DFT results

interstitial Mn in amorphous HfSiO$_{4}$, charge +1, mean over cells' lowest sites | r2SCAN meta-GGA (remark: a learned potential made the glass; charge or spin leaves the guest in some cells) | q$_{Bader}$(Mn): 1.24 e | total spin magnetic moment: 4.7 μB